First-principles data

KMgZnBO$_{3}$Br$_{2}$ (R3); r2SCAN+D3(BJ) (remark: doubtful: it includes the strain energy of another functional's geometry); mixing energy relative to KZn$_{2}$BO$_{3}$Br$_{2}$ and KMg$_{2}$BO$_{3}$Br$_{2}$ in the R32 structure -1.355 meV per atom